Calculated properties

Compound  Space group  System  Method  Result
Zn₄HgTe₅  I4̄m2  As_Te center (site 1 of 3), substitution level 1/25  r²SCAN  unit-cell edge length a 4.357 Å; unit-cell edge length c 31.10 Å; average distance from the impurity site to the 4 nearest atoms 2.408 Å; volume change per atom -1.093 %
Ag₂KCs₃Sb₂  Pm  Pb_Ag center, substitution level 1/8  r²SCAN  unit-cell edge length a 6.802 Å; unit cell dimension b 6.595 Å; unit-cell edge length c 7.643 Å; average distance from the impurity site to the 2 nearest atoms 2.997 Å; volume change per atom 1.379 %
Ga₂Ru  Fddd  Re_Ru center, substitution level 1/16  r²SCAN  unit-cell edge length a 4.721 Å; unit cell dimension b 8.193 Å; unit-cell edge length c 8.707 Å; average distance from the impurity site to the 10 nearest atoms 2.662 Å; volume change per atom 0.252 %
ZnNi₆Ti  P4/mmm  Cu_Ni center (site 2 of 2), substitution level 1/24  r²SCAN  unit-cell edge length a 5.039 Å; unit-cell edge length c 3.536 Å; average distance from the impurity site to the 12 nearest atoms 2.526 Å; volume change per atom 0.274 %